When RbSbB2O6 [Pmn21] is calculated with DFT-r2SCAN, the computed Kane energy of the transition across the least direct gap is 0.56 eV.
We ran DFT-HSE06 on tetragonal CaCd(SeCN)4 [I-4] and found that its computed band gap is 3.9 eV.